DFT results

We ran optB88-vdW on intermetallic ScHfPtPd (No. 216) (remark: doubtful: it includes the strain energy of another functional's geometry) and found that its heat of formation is -1.04 eV per atom.